Computed values

At the HSE06 level, magnesium cyanamide (MgCN2) in R-3m, No. 166 (+1% [0001] uniaxial strain) shows a computed Eg (direct) of 5.947 eV, an elastic strain energy of 1.166 meV/atom and a σ_uniaxial (tensile > 0) of 3.630 GPa. At the r²SCAN+D3(BJ) level, CaMg3Se4 in Cm (-2.4% uniaxial strain along [010]) shows a computed Eg (direct) of 3.291 eV. According to LDA, GaB3N4 in Pm (on the lattice of ScB3N4) has a computed Eg (direct) of 1.534 eV. According to HSE12, yttrium orthovanadate (YVO4) in Cmcm, No. 63 has a computed Eg (direct) of 5.398 eV. In experiments on YVO4 (I41/amd), the band gap is 3.8 eV. According to DD-r²SCANH+SOC, dipotassium sulfide (K2S) in Pnma, No. 62 has a computed Eg (direct) of 4.683 eV. According to DD-r²SCANH, KPbTlBr6 in P312, No. 149 has a computed Eg (direct) of 3.483 eV. At the HSE06 level, antimony(III) selenide (Sb2Se3) in P2_1/m, No. 11 shows a computed Eg (direct) of 0.635 eV. Measurements on Sb2Se3 (phase not stated) find a smallest direct gap of 1.17 eV (polycrystal, stoichiometric). At the HSE06 level, Cd6S5Se in C2/m, No. 12 shows a computed Eg (direct) of 0.941 eV. At the DSH level, COSe in R3m, No. 160 (at the lattice parameters of COS) shows a computed Eg (direct) of 7.099 eV. At the HSE06 level, cesium hexachloroantimonate(V) (CsSbCl6) in R-3, No. 148 (-1.2% (0001) biaxial strain) shows a computed Eg (direct) of 3.477 eV. At the PBEsol+D3 level, B2AsSb in P-4m2 (-2.25% uniaxial strain along [001], other dimensions held) shows a computed Eg (direct) of 0.818 eV. According to HSE06, K3OI in Pm-3m has a computed Eg (direct) of 2.252 eV.